When GaAl5GeBN8 (No. 42) (far configuration) is calculated with r2SCAN (remark: doubtful), the pair association energy (negative favors association) is -0.974 eV.
We ran r2SCAN on La6Ag6BiSb5 (P321) (middle pair) and found that its pair association energy (negative favors association) is -0.001 eV.
When Ga2Al4P5Se (No. 8) (close dopant pair) is calculated with r2SCAN+rVV10, the pair association energy (negative favors association) is 0.164 eV.
We ran r2SCAN on Rh3Al2Pt22 (No. 1) (far configuration) (remark: doubtful: the reference from which the result counts may be unsound) and found that its pair association energy (negative favors association) is 0.281 eV.